{"compound": "AgAl2AsSe2", "space_group": "I-4m2", "method": "r²SCAN+rVV10", "⟨ħω_LO⟩ [meV]": 37, "static dielectric constant used in the polaron calculation": 8.8}